Relaxed structures from a DFT study of an As vacancy near the interface of pseudomorphic In0.5Ga0.5As on InP(001)

They can include metastable forms and reference structures, such as a clean host or a free molecule. Learned potentials proposed many of the starting structures, and made any amorphous part.

A periodic cell (As55Ga24In72P40, charge -3), relaxed in r2SCAN:
191
Lattice="11.8138 0 0 0 11.8138 0 0 0 35.5036" pbc="T T T"
As 4.367 1.573 0.763
As 10.274 1.574 0.764
As 1.525 4.342 0.764
As 7.431 4.343 0.763
As 4.366 7.48 0.764
As 10.273 7.481 0.764
As 1.525 10.249 0.764
As 7.432 10.249 0.764
In 5.897 0.005 2.212
In 11.804 0.005 2.213
Ga 2.943 2.96 2.245
Ga 8.85 2.962 2.242
In 5.897 5.912 2.213
In 11.804 5.912 2.212
Ga 2.942 8.867 2.243
Ga 8.85 8.868 2.245
As 1.585 1.475 3.693
As 7.491 1.478 3.688
As 4.288 4.458 3.694
As 10.194 4.459 3.692
As 1.584 7.382 3.691
As 7.491 7.383 3.694
As 4.285 10.366 3.69
As 10.194 10.367 3.694
Ga 2.934 0.015 5.183
Ga 8.837 0.021 5.179
In 5.888 2.967 5.163
In 11.794 2.969 5.161
Ga 2.933 5.924 5.181
Ga 8.841 5.924 5.183
In 5.885 8.878 5.161
In 11.794 8.873 5.162
As 4.294 1.494 6.632
As 10.197 1.498 6.631
As 1.56 4.459 6.629
As 7.469 4.456 6.632
As 4.29 7.403 6.63
As 10.197 7.404 6.634
As 1.561 10.361 6.632
As 7.459 10.375 6.626
In 5.874 0.027 8.146
In 11.781 0.022 8.129
Ga 2.924 2.979 8.099
Ga 8.831 2.98 8.111
In 5.879 5.934 8.13
In 11.784 5.931 8.136
Ga 2.924 8.884 8.109
Ga 8.823 8.897 8.094
As 1.558 1.522 9.561
As 7.469 1.526 9.583
As 4.277 4.446 9.566
As 10.179 4.452 9.58
As 1.557 7.43 9.578
As 7.463 7.445 9.561
As 4.269 10.352 9.581
As 10.171 10.359 9.566
Ga 2.922 5.937 11.045
Ga 8.816 5.964 11.041
Ga 2.895 0.031 11.051
Ga 8.821 0.032 11.062
In 5.875 3.003 11.089
In 11.775 2.976 11.076
In 5.871 8.896 11.091
In 11.761 8.898 11.076
As 4.279 1.484 12.493
As 10.183 1.497 12.523
As 1.548 4.485 12.505
As 7.441 4.546 12.511
As 4.27 7.395 12.518
As 10.178 7.405 12.525
As 1.5 10.414 12.518
As 7.464 10.387 12.528
Ga 2.915 2.977 13.949
Ga 8.803 3.032 13.937
Ga 2.887 8.908 13.944
In 5.862 0.039 14.047
In 11.775 5.944 14.039
Ga 8.823 8.894 14.022
In 11.712 0.018 14.107
In 5.875 5.998 14.098
As 1.573 1.542 15.442
As 7.485 1.588 15.392
As 4.256 4.423 15.437
As 4.266 10.29 15.409
As 10.17 4.445 15.457
As 1.548 7.46 15.457
As 7.427 7.539 15.548
As 10.064 10.379 15.553
Ga 2.998 0.04 16.853
In 5.847 2.935 16.938
Ga 2.914 5.923 16.891
Ga 8.819 5.979 16.903
In 11.787 2.978 16.967
In 11.738 8.91 16.973
Ga 8.524 0.012 17.085
In 5.937 9.147 17.177
As 10.27 1.364 18.315
As 7.455 4.498 18.34
As 4.373 7.284 18.293
As 1.579 10.432 18.331
As 4.582 1.153 18.388
As 1.556 4.504 18.373
As 10.145 7.41 18.436
In 6.759 11.096 19.14
In 3.076 2.824 19.827
In 8.867 2.89 19.916
In 5.906 5.905 19.91
In 11.785 5.944 19.923
In 3.041 8.871 19.91
In 0.012 11.808 19.915
In 8.627 9.091 19.998
P 7.334 1.285 21.178
P 4.65 10.382 21.191
P 1.534 1.454 21.372
P 4.477 4.346 21.363
P 10.372 4.382 21.384
P 7.388 7.328 21.438
P 1.514 7.383 21.377
P 10.427 10.288 21.429
In 5.996 2.811 22.736
In 3.089 11.715 22.71
In 8.876 0.011 22.753
In 0.053 2.915 22.84
In 8.881 5.846 22.847
In 2.991 5.853 22.798
In 5.872 8.855 22.799
In 0.072 8.833 22.888
P 4.468 1.425 24.289
P 10.363 1.441 24.315
P 7.4 4.339 24.307
P 1.515 4.405 24.331
P 4.447 7.339 24.321
P 10.364 7.344 24.335
P 1.574 10.329 24.319
P 7.418 10.314 24.289
In 3.003 2.905 25.757
In 8.893 2.91 25.785
In 0.029 5.876 25.791
In 5.938 5.853 25.752
In 2.994 8.823 25.791
In 8.876 8.844 25.763
In 0.047 11.781 25.754
In 5.945 11.777 25.755
P 7.406 1.439 27.282
P 1.506 1.451 27.271
P 4.456 4.398 27.274
P 10.361 4.401 27.286
P 7.402 7.349 27.261
P 1.5 7.357 27.29
P 4.47 10.312 27.281
P 10.368 10.316 27.265
In 0.029 2.925 28.739
In 5.931 2.925 28.737
In 2.98 5.876 28.742
In 8.879 5.886 28.738
In 0.017 8.84 28.74
In 5.937 8.829 28.737
In 2.98 11.787 28.736
In 8.888 11.784 28.74
P 4.44 1.466 30.238
P 10.349 1.466 30.237
P 1.498 4.403 30.24
P 7.403 4.405 30.236
P 4.442 7.372 30.237
P 10.344 7.376 30.238
P 1.497 10.313 30.236
P 7.409 10.307 30.239
In 2.968 2.936 31.729
In 8.875 2.938 31.725
In 0.012 5.891 31.686
In 5.92 5.89 31.689
In 2.967 8.844 31.725
In 8.874 8.844 31.732
In 0.015 11.798 31.689
In 5.922 11.795 31.685
P 1.476 1.446 33.201
P 7.383 1.446 33.197
P 4.442 4.445 33.2
P 10.348 4.446 33.199
P 1.475 7.353 33.198
P 7.381 7.352 33.201
P 4.442 10.352 33.198
P 10.35 10.353 33.201
In 0.003 2.947 34.654
In 5.911 2.946 34.654
In 2.956 5.901 34.705
In 8.863 5.901 34.706
In 0.003 8.854 34.655
In 5.909 8.853 34.655
In 2.957 11.807 34.705
In 8.864 11.809 34.705

A periodic cell (As55Ga24In72P40, charge -2, net moment 1 μB), relaxed in r2SCAN:
191
Lattice="11.8138 0 0 0 11.8138 0 0 0 35.5036" pbc="T T T"
As 4.369 1.573 0.764
As 10.276 1.574 0.764
As 1.528 4.342 0.764
As 7.434 4.343 0.763
As 4.369 7.48 0.764
As 10.275 7.481 0.765
As 1.527 10.249 0.764
As 7.434 10.249 0.764
In 5.902 0.007 2.212
In 11.809 0.007 2.213
Ga 2.948 2.962 2.245
Ga 8.855 2.963 2.243
In 5.902 5.915 2.213
In 11.809 5.914 2.212
Ga 2.948 8.869 2.244
Ga 8.855 8.87 2.246
As 1.591 1.476 3.696
As 7.498 1.478 3.692
As 4.294 4.46 3.696
As 10.201 4.461 3.694
As 1.591 7.382 3.693
As 7.497 7.384 3.697
As 4.294 10.367 3.694
As 10.2 10.369 3.697
Ga 2.943 0.017 5.183
Ga 8.846 0.023 5.182
In 5.897 2.971 5.161
In 11.803 2.972 5.161
Ga 2.942 5.926 5.183
Ga 8.851 5.927 5.183
In 5.896 8.881 5.164
In 11.803 8.877 5.16
As 4.304 1.498 6.636
As 10.208 1.502 6.637
As 1.571 4.459 6.637
As 7.48 4.457 6.635
As 4.3 7.407 6.636
As 10.209 7.408 6.637
As 1.572 10.362 6.635
As 7.474 10.375 6.637
In 5.886 0.033 8.145
In 11.795 0.026 8.127
Ga 2.938 2.98 8.103
Ga 8.843 2.985 8.111
In 5.892 5.936 8.128
In 11.796 5.936 8.135
Ga 2.936 8.888 8.11
Ga 8.843 8.899 8.1
As 1.575 1.519 9.57
As 7.484 1.529 9.588
As 4.292 4.45 9.573
As 10.191 4.46 9.585
As 1.571 7.432 9.585
As 7.477 7.446 9.565
As 4.28 10.358 9.587
As 10.197 10.36 9.579
Ga 2.937 5.94 11.045
Ga 8.832 5.974 11.043
Ga 2.911 0.032 11.06
Ga 8.839 0.035 11.057
In 5.892 3.007 11.089
In 11.791 2.98 11.068
In 5.888 8.902 11.084
In 11.793 8.905 11.091
As 4.301 1.484 12.504
As 10.203 1.498 12.521
As 1.563 4.485 12.505
As 7.46 4.55 12.518
As 4.29 7.403 12.519
As 10.189 7.422 12.535
As 7.479 10.392 12.527
As 1.538 10.41 12.556
Ga 2.931 2.978 13.94
Ga 8.828 3.03 13.928
In 5.89 0.043 14.048
In 11.79 5.952 14.023
Ga 2.936 8.903 13.976
Ga 8.839 8.919 14.025
In 11.718 0.018 14.108
In 5.885 6.001 14.088
As 1.597 1.534 15.435
As 7.501 1.6 15.396
As 4.263 4.434 15.432
As 10.194 4.443 15.444
As 1.557 7.466 15.458
As 7.456 7.533 15.547
As 4.334 10.293 15.466
As 10.055 10.406 15.578
Ga 2.996 0.027 16.853
In 0.007 2.991 16.94
In 5.859 2.957 16.919
Ga 2.917 5.928 16.876
Ga 8.834 5.956 16.885
In 11.744 8.925 16.956
Ga 8.553 0.089 17.124
In 5.97 9.047 17.232
As 10.307 1.407 18.319
As 7.457 4.505 18.337
As 4.353 7.265 18.334
As 1.576 10.434 18.334
As 4.557 1.191 18.361
As 1.571 4.511 18.37
As 10.171 7.384 18.399
In 6.673 11.279 19.165
In 3.051 2.824 19.846
In 8.885 2.917 19.907
In 5.896 5.876 19.923
In 11.794 5.939 19.927
In 3.028 8.884 19.924
In 8.583 8.993 19.9
In 0 11.801 19.912
P 7.36 1.296 21.17
P 4.646 10.394 21.189
P 1.514 1.445 21.373
P 4.456 4.336 21.37
P 10.371 4.395 21.388
P 7.356 7.329 21.432
P 1.501 7.393 21.376
P 10.344 10.271 21.351
In 5.963 2.791 22.737
In 3.073 11.715 22.717
In 0.041 2.915 22.846
In 2.975 5.86 22.807
In 8.871 5.855 22.847
In 5.858 8.867 22.807
In 8.867 11.805 22.761
In 0.011 8.834 22.851
P 4.452 1.413 24.292
P 10.35 1.434 24.303
P 7.385 4.329 24.28
P 1.504 4.405 24.328
P 4.436 7.343 24.314
P 10.345 7.348 24.331
P 1.533 10.32 24.284
P 7.405 10.312 24.291
In 5.926 5.846 25.743
In 2.991 2.906 25.762
In 8.878 2.908 25.778
In 0.016 5.878 25.79
In 2.962 8.824 25.776
In 8.863 8.843 25.773
In 0.035 11.779 25.753
In 5.934 11.772 25.768
P 1.495 1.447 27.262
P 7.396 1.44 27.277
P 4.448 4.397 27.266
P 10.347 4.398 27.272
P 7.389 7.34 27.252
P 1.487 7.357 27.282
P 4.446 10.306 27.267
P 10.36 10.315 27.261
In 0.018 2.924 28.735
In 5.923 2.926 28.74
In 2.971 5.877 28.739
In 8.87 5.883 28.737
In 0.008 8.84 28.742
In 5.92 8.824 28.729
In 2.97 11.786 28.737
In 8.881 11.785 28.741
P 4.433 1.464 30.231
P 10.343 1.466 30.232
P 1.49 4.402 30.231
P 7.397 4.404 30.233
P 4.433 7.37 30.232
P 10.336 7.373 30.231
P 1.49 10.312 30.232
P 7.397 10.303 30.226
In 2.962 2.936 31.727
In 8.87 2.939 31.726
In 0.008 5.891 31.684
In 5.915 5.891 31.689
In 2.962 8.844 31.725
In 8.866 8.844 31.728
In 0.01 11.799 31.689
In 5.917 11.794 31.682
P 1.473 1.446 33.198
P 7.38 1.444 33.193
P 4.438 4.444 33.197
P 10.346 4.446 33.196
P 1.472 7.352 33.195
P 7.379 7.352 33.198
P 4.439 10.351 33.195
P 10.345 10.351 33.196
In 0.003 2.949 34.654
In 5.91 2.947 34.652
In 2.956 5.902 34.704
In 8.864 5.903 34.706
In 0.002 8.855 34.653
In 5.909 8.855 34.654
In 2.958 11.808 34.705
In 8.863 11.809 34.704

A periodic cell (As55Ga24In72P40, charge -2, net moment 1 μB), relaxed in r2SCAN:
191
Lattice="11.8138 0 0 0 11.8138 0 0 0 35.5036" pbc="T T T"
As 4.37 1.569 0.762
As 10.279 1.569 0.766
As 1.529 4.337 0.765
As 7.436 4.338 0.765
As 4.371 7.475 0.766
As 10.278 7.475 0.763
As 1.529 10.244 0.765
As 7.436 10.244 0.765
In 0 0.003 2.212
In 5.905 0.003 2.21
Ga 2.952 2.954 2.244
Ga 8.859 2.957 2.243
In 5.907 5.91 2.214
In 11.812 5.909 2.211
Ga 2.952 8.863 2.244
Ga 8.86 8.861 2.243
As 1.602 1.464 3.693
As 7.507 1.465 3.687
As 4.304 4.447 3.69
As 10.21 4.449 3.691
As 1.6 7.371 3.689
As 7.51 7.372 3.693
As 4.304 10.357 3.69
As 10.212 10.354 3.689
Ga 2.956 0.005 5.18
Ga 8.86 0.005 5.171
In 0.002 2.96 5.157
In 5.908 2.958 5.156
Ga 2.954 5.912 5.173
Ga 8.863 5.912 5.181
In 0.002 8.865 5.156
In 5.911 8.871 5.156
As 4.323 1.48 6.63
As 10.224 1.478 6.621
As 1.59 4.442 6.626
As 7.497 4.437 6.628
As 4.321 7.388 6.619
As 10.227 7.39 6.63
As 1.59 10.344 6.628
As 7.498 10.354 6.627
In 5.916 0.013 8.13
In 11.811 0.006 8.117
Ga 2.958 2.964 8.094
Ga 8.863 2.955 8.095
In 0.006 5.919 8.124
In 5.909 5.919 8.116
Ga 2.962 8.866 8.093
Ga 8.864 8.876 8.097
As 1.594 1.499 9.553
As 7.508 1.505 9.58
As 4.313 4.434 9.562
As 10.222 4.421 9.557
As 1.608 7.406 9.566
As 7.502 7.413 9.556
As 4.32 10.329 9.562
As 10.222 10.337 9.572
Ga 2.951 0.009 11.019
Ga 2.963 5.919 11.044
Ga 8.861 5.917 11.013
Ga 8.863 0.008 11.052
In 0.005 2.961 11.06
In 5.917 2.991 11.074
In 0.023 8.882 11.067
In 5.913 8.871 11.074
As 4.296 1.488 12.472
As 10.233 1.48 12.512
As 1.593 4.46 12.508
As 7.491 4.512 12.512
As 10.255 7.343 12.469
As 4.321 7.372 12.52
As 1.612 10.376 12.511
As 7.504 10.36 12.512
Ga 8.85 2.995 13.94
Ga 8.903 8.821 13.919
In 0.015 0.017 14.03
In 5.87 0.035 13.984
Ga 2.954 2.97 13.968
In 0.012 5.911 14.039
Ga 2.977 8.879 13.986
In 5.91 5.958 14.085
As 7.514 1.521 15.37
As 10.21 10.296 15.381
As 1.617 1.523 15.471
As 4.307 4.399 15.47
As 10.209 4.418 15.463
As 1.605 7.426 15.465
As 7.508 7.506 15.474
As 4.369 10.29 15.46
Ga 8.488 11.49 16.818
In 5.928 2.902 16.93
Ga 3.012 5.965 16.925
Ga 8.853 5.974 16.876
In 11.77 8.877 16.941
Ga 3.022 11.805 16.861
In 11.738 2.885 16.989
In 6.389 9.411 17.076
As 10.1 1.206 18.233
As 4.552 7.469 18.187
As 1.534 4.516 18.339
As 7.45 4.531 18.333
As 1.553 10.44 18.331
As 4.568 1.179 18.405
As 10.095 7.471 18.426
In 3.023 2.865 19.839
In 8.859 2.881 19.835
In 3.01 8.818 19.824
In 11.749 0 19.877
In 5.865 5.959 19.87
In 11.741 5.957 19.896
In 8.458 9.189 19.92
In 6.279 11.335 19.884
P 7.364 1.426 21.337
P 1.458 1.474 21.341
P 4.439 4.398 21.341
P 10.324 4.383 21.346
P 1.472 7.398 21.346
P 7.345 7.375 21.411
P 4.434 10.278 21.387
P 10.317 10.307 21.376
In 8.88 0.018 22.832
In 0.005 2.948 22.832
In 5.905 2.913 22.81
In 2.938 5.879 22.793
In 8.849 5.877 22.811
In 11.805 8.847 22.834
In 2.946 11.793 22.794
In 5.859 8.808 22.891
P 4.413 1.457 24.312
P 10.346 1.479 24.342
P 1.474 4.424 24.324
P 7.374 4.4 24.318
P 10.326 7.357 24.316
P 1.472 10.329 24.322
P 7.38 10.331 24.315
P 4.385 7.33 24.356
In 2.95 2.938 25.786
In 8.852 2.945 25.799
In 5.899 5.873 25.793
In 11.804 5.897 25.79
In 2.932 8.847 25.8
In 8.85 8.85 25.778
In 0 11.801 25.794
In 5.9 11.8 25.779
P 1.472 1.467 27.287
P 7.371 1.462 27.283
P 4.421 4.41 27.292
P 10.331 4.424 27.288
P 1.459 7.37 27.293
P 7.374 7.368 27.274
P 4.423 10.327 27.279
P 10.328 10.325 27.28
In 5.902 8.85 28.745
In 5.901 2.938 28.757
In 11.808 2.945 28.753
In 2.946 5.897 28.756
In 8.852 5.903 28.755
In 11.8 8.853 28.756
In 2.95 11.804 28.755
In 8.852 11.802 28.752
P 4.418 1.474 30.247
P 10.323 1.476 30.239
P 1.474 4.415 30.245
P 7.382 4.415 30.241
P 4.418 7.385 30.239
P 10.321 7.386 30.247
P 1.474 10.323 30.241
P 7.381 10.319 30.241
In 2.948 2.948 31.738
In 8.855 2.949 31.735
In 5.901 5.903 31.695
In 11.807 5.903 31.698
In 2.948 8.855 31.735
In 8.852 8.857 31.74
In 5.903 11.806 31.698
In 11.808 11.81 31.695
P 1.464 1.45 33.202
P 7.373 1.45 33.202
P 10.337 4.449 33.202
P 4.431 4.451 33.202
P 1.465 7.357 33.202
P 7.37 7.357 33.203
P 4.43 10.355 33.203
P 10.337 10.358 33.202
In 8.857 0 34.711
In 5.903 2.953 34.657
In 11.809 2.952 34.658
In 2.95 5.906 34.711
In 8.855 5.905 34.709
In 5.902 8.858 34.66
In 11.81 8.86 34.658
In 2.949 11.812 34.709

A periodic cell (As55Ga24In72P40, charge -1), relaxed in r2SCAN:
191
Lattice="11.8138 0 0 0 11.8138 0 0 0 35.5036" pbc="T T T"
As 4.373 1.568 0.765
As 10.278 1.568 0.763
As 1.531 4.337 0.765
As 7.437 4.337 0.764
As 4.372 7.475 0.764
As 10.278 7.475 0.765
As 1.53 10.243 0.764
As 7.437 10.243 0.765
In 0 0.001 2.212
In 5.908 0 2.214
Ga 2.953 2.954 2.246
Ga 8.86 2.953 2.246
In 0 5.907 2.213
In 5.907 5.909 2.214
Ga 2.954 8.86 2.246
Ga 8.859 8.861 2.247
As 1.602 1.462 3.7
As 7.512 1.459 3.701
As 4.305 4.447 3.699
As 10.213 4.446 3.699
As 1.604 7.366 3.699
As 7.508 7.37 3.702
As 4.307 10.353 3.699
As 10.213 10.353 3.699
Ga 2.957 0.002 5.185
In 0.003 2.956 5.165
In 5.91 2.956 5.16
Ga 2.955 5.907 5.188
Ga 8.863 5.907 5.185
In 0.003 8.861 5.161
In 5.911 8.867 5.169
Ga 8.865 11.812 5.189
As 4.323 1.478 6.641
As 10.231 1.476 6.646
As 1.591 4.433 6.65
As 7.5 4.432 6.641
As 4.322 7.382 6.643
As 10.231 7.383 6.642
As 1.593 10.338 6.64
As 7.503 10.34 6.653
In 0.009 0 8.133
In 5.919 0.017 8.136
Ga 2.962 2.954 8.115
Ga 8.863 2.954 8.113
In 0.003 5.911 8.139
In 5.915 5.911 8.131
Ga 2.958 8.863 8.111
Ga 8.87 8.853 8.12
As 1.611 1.481 9.591
As 7.503 1.509 9.602
As 4.323 4.423 9.588
As 10.218 4.421 9.591
As 1.597 7.403 9.593
As 7.517 7.378 9.597
As 4.33 10.325 9.575
As 10.225 10.331 9.589
Ga 2.968 5.914 11.046
Ga 2.984 11.808 11.05
Ga 8.86 0.001 11.054
In 0.003 2.95 11.069
In 5.925 2.992 11.113
Ga 8.86 5.882 11.087
In 0.001 8.868 11.095
In 5.931 8.869 11.072
As 4.357 1.447 12.531
As 10.22 1.464 12.523
As 1.601 4.449 12.506
As 4.35 7.365 12.518
As 10.204 7.375 12.54
As 1.626 10.354 12.527
As 7.506 10.362 12.534
As 7.5 4.457 12.624
Ga 2.983 2.958 13.937
In 0.019 0.013 14.002
In 11.812 5.903 14.005
Ga 3.006 8.857 13.97
Ga 8.846 8.867 14.014
In 5.949 0.011 14.083
Ga 8.849 2.876 14.055
In 5.936 6.004 14.126
As 1.597 1.547 15.418
As 4.349 4.371 15.441
As 10.185 4.432 15.447
As 1.652 7.377 15.412
As 10.28 10.286 15.426
As 4.344 10.3 15.492
As 7.616 1.332 15.623
As 7.431 7.608 15.627
Ga 2.943 0.019 16.826
In 5.968 2.909 16.925
In 0.009 3.005 16.921
Ga 2.982 5.875 16.857
Ga 8.835 5.973 16.866
In 0.059 8.82 16.898
Ga 9.005 11.506 17.206
In 5.896 9.166 17.375
As 4.4 1.329 18.318
As 10.355 1.413 18.349
As 7.452 4.544 18.34
As 4.341 7.264 18.343
As 10.219 7.378 18.333
As 1.548 10.442 18.332
As 1.54 4.554 18.351
In 8.771 9.42 19.356
In 5.887 11.362 19.611
In 8.818 2.889 19.866
In 3.003 2.957 19.876
In 11.731 5.923 19.929
In 5.955 5.984 19.948
In 2.898 8.804 19.894
In 0.055 0.046 19.964
P 7.276 1.287 21.169
P 7.487 7.623 21.169
P 10.308 10.338 21.287
P 1.514 1.543 21.404
P 4.478 4.426 21.359
P 10.28 4.391 21.362
P 1.415 7.368 21.395
P 4.382 10.265 21.382
In 5.92 2.844 22.746
In 8.805 6.006 22.708
In 2.956 5.888 22.82
In 5.938 8.826 22.796
In 11.74 8.863 22.819
In 2.958 11.81 22.832
In 8.829 11.812 22.753
In 11.789 2.973 22.858
P 7.375 4.424 24.198
P 4.437 1.462 24.315
P 10.297 1.463 24.284
P 1.471 4.438 24.323
P 4.435 7.373 24.293
P 10.291 7.375 24.302
P 1.442 10.334 24.288
P 7.379 10.341 24.293
In 8.841 2.981 25.735
In 5.901 5.862 25.735
In 2.951 2.945 25.78
In 11.793 5.918 25.775
In 2.942 8.858 25.754
In 8.834 8.864 25.779
In 5.914 11.801 25.783
In 11.784 11.81 25.766
P 7.382 1.492 27.25
P 7.361 7.357 27.243
P 1.459 1.466 27.254
P 4.427 4.424 27.262
P 10.321 4.43 27.253
P 1.467 7.388 27.256
P 4.418 10.33 27.256
P 10.321 10.335 27.266
In 8.85 0.009 28.736
In 5.902 2.949 28.739
In 11.801 2.951 28.729
In 2.945 5.907 28.733
In 8.847 5.905 28.736
In 5.893 8.843 28.725
In 11.805 8.862 28.738
In 2.942 11.808 28.735
P 4.415 1.479 30.222
P 10.325 1.485 30.227
P 1.473 4.419 30.218
P 7.381 4.42 30.228
P 4.414 7.386 30.226
P 10.322 7.388 30.221
P 1.474 10.327 30.228
P 7.376 10.323 30.211
In 11.807 0 31.687
In 2.946 2.952 31.721
In 8.854 2.953 31.728
In 5.9 5.905 31.687
In 11.807 5.905 31.683
In 2.947 8.858 31.727
In 8.851 8.862 31.719
In 5.899 11.807 31.68
P 7.37 1.449 33.19
P 1.466 1.453 33.193
P 4.429 4.45 33.192
P 10.339 4.452 33.194
P 1.464 7.357 33.193
P 7.373 7.361 33.191
P 4.431 10.358 33.193
P 10.336 10.358 33.191
In 2.95 0 34.705
In 8.856 -0.001 34.703
In 5.903 2.951 34.652
In 11.811 2.954 34.654
In 2.949 5.906 34.704
In 8.856 5.908 34.704
In 5.904 8.86 34.654
In 11.809 8.86 34.653

A periodic cell (As55Ga24In72P40, charge -1), relaxed in r2SCAN:
191
Lattice="11.8138 0 0 0 11.8138 0 0 0 35.5036" pbc="T T T"
As 4.37 1.568 0.765
As 10.278 1.568 0.768
As 1.529 4.335 0.767
As 7.435 4.336 0.768
As 4.37 7.474 0.769
As 10.277 7.474 0.765
As 1.529 10.242 0.769
As 7.436 10.242 0.767
In 0.003 0.005 2.212
In 5.908 0.005 2.208
Ga 2.955 2.956 2.244
Ga 8.862 2.958 2.245
In 0.002 5.911 2.209
In 5.91 5.912 2.214
Ga 2.956 8.864 2.246
Ga 8.862 8.863 2.244
As 1.605 1.467 3.696
As 7.51 1.466 3.691
As 4.307 4.452 3.692
As 10.214 4.454 3.694
As 1.603 7.373 3.692
As 7.513 7.376 3.697
As 4.309 10.361 3.694
As 10.214 10.359 3.692
Ga 2.962 0.012 5.179
Ga 8.866 0.011 5.173
In 0.008 2.968 5.155
In 5.914 2.965 5.151
Ga 2.96 5.918 5.174
Ga 8.868 5.919 5.18
In 0.008 8.872 5.151
In 5.92 8.879 5.157
As 4.329 1.49 6.633
As 10.229 1.488 6.625
As 1.597 4.447 6.632
As 7.502 4.443 6.629
As 4.327 7.399 6.622
As 10.235 7.4 6.633
As 1.596 10.35 6.629
As 7.508 10.36 6.638
In 0.007 0.017 8.108
In 5.925 0.028 8.127
Ga 2.968 2.974 8.095
Ga 8.87 2.968 8.093
In 0.015 5.932 8.12
In 5.918 5.93 8.108
Ga 2.97 8.878 8.091
Ga 8.879 8.885 8.102
As 1.603 1.505 9.555
As 7.516 1.521 9.587
As 10.229 4.436 9.557
As 4.323 4.451 9.565
As 1.62 7.416 9.57
As 7.512 7.421 9.558
As 4.329 10.344 9.564
As 10.243 10.35 9.582
Ga 2.967 0.024 11.015
Ga 8.876 0.023 11.044
In 0.019 2.979 11.047
Ga 2.974 5.933 11.043
Ga 8.876 5.935 11.008
In 5.931 3.016 11.071
In 0.05 8.897 11.07
In 5.924 8.884 11.063
As 4.3 1.518 12.469
As 10.248 1.499 12.505
As 1.602 4.473 12.508
As 7.499 4.544 12.522
As 4.337 7.389 12.524
As 10.272 7.359 12.467
As 1.656 10.378 12.53
As 7.515 10.372 12.507
In 5.871 0.051 13.949
Ga 8.877 3.028 13.918
Ga 8.913 8.832 13.9
In 0.051 0.043 13.999
Ga 2.963 2.995 13.969
In 0.031 5.93 14.031
Ga 3.016 8.877 14.015
In 5.914 5.985 14.098
As 7.497 1.571 15.325
As 10.263 10.296 15.343
As 1.636 1.53 15.469
As 4.318 4.417 15.481
As 10.217 4.442 15.455
As 1.616 7.437 15.476
As 7.538 7.53 15.492
As 4.413 10.325 15.494
Ga 8.591 11.593 16.654
Ga 3.021 0.004 16.879
In 5.929 2.919 16.944
Ga 3.036 5.994 16.933
Ga 8.864 5.974 16.89
In 11.741 2.893 16.952
In 11.782 8.882 16.956
In 6.583 9.59 16.97
As 10.095 1.204 18.223
As 4.597 7.513 18.169
As 1.534 4.52 18.333
As 7.448 4.541 18.34
As 1.56 10.439 18.34
As 4.551 1.203 18.41
As 10.112 7.457 18.428
In 8.833 2.873 19.833
In 3.012 8.792 19.82
In 2.995 2.867 19.853
In 11.741 5.936 19.909
In 5.836 5.959 19.867
In 8.435 9.101 19.914
In 6.18 11.358 19.915
In 11.731 11.784 19.877
P 7.355 1.395 21.328
P 1.431 1.458 21.334
P 4.424 4.389 21.34
P 10.312 4.36 21.34
P 1.464 7.388 21.342
P 10.266 10.285 21.348
P 7.317 7.345 21.43
P 4.401 10.251 21.412
In 5.883 2.889 22.807
In 11.803 2.931 22.841
In 8.837 5.849 22.821
In 2.924 5.868 22.804
In 11.772 8.827 22.82
In 2.914 11.781 22.807
In 8.863 11.808 22.845
In 5.848 8.793 22.915
P 4.395 1.439 24.308
P 10.33 1.46 24.339
P 1.46 4.408 24.322
P 7.357 4.371 24.31
P 10.31 7.338 24.311
P 1.438 10.309 24.311
P 7.367 10.316 24.324
P 4.37 7.314 24.362
In 2.937 2.925 25.792
In 8.838 2.926 25.805
In 5.888 5.851 25.796
In 11.793 5.882 25.794
In 2.91 8.834 25.8
In 8.84 8.831 25.787
In 5.884 11.786 25.787
In 11.797 11.784 25.802
P 7.358 1.446 27.284
P 1.46 1.451 27.284
P 4.41 4.394 27.292
P 10.319 4.408 27.284
P 7.363 7.348 27.272
P 1.446 7.356 27.293
P 4.405 10.312 27.274
P 10.316 10.308 27.282
In 5.89 8.836 28.743
In 5.892 2.926 28.764
In 11.799 2.933 28.755
In 2.938 5.885 28.759
In 8.845 5.888 28.759
In 11.792 8.84 28.764
In 2.94 11.793 28.76
In 8.842 11.788 28.757
P 4.41 1.462 30.248
P 10.315 1.464 30.238
P 1.466 4.402 30.243
P 7.374 4.403 30.243
P 4.411 7.373 30.238
P 10.313 7.373 30.248
P 1.467 10.311 30.243
P 7.37 10.304 30.239
In 2.943 2.94 31.741
In 8.851 2.939 31.738
In 5.897 5.894 31.698
In 11.804 5.893 31.701
In 2.944 8.847 31.738
In 8.846 8.847 31.742
In 5.898 11.796 31.701
In 11.803 11.801 31.698
P 1.46 1.442 33.204
P 7.369 1.441 33.203
P 4.427 4.443 33.203
P 10.333 4.441 33.203
P 1.462 7.35 33.203
P 7.366 7.348 33.205
P 4.426 10.347 33.204
P 10.333 10.35 33.203
In 5.904 2.949 34.658
In 11.809 2.948 34.66
In 2.95 5.902 34.712
In 8.856 5.901 34.711
In 5.902 8.854 34.661
In 11.81 8.856 34.659
In 2.949 11.808 34.711
In 8.857 11.809 34.713
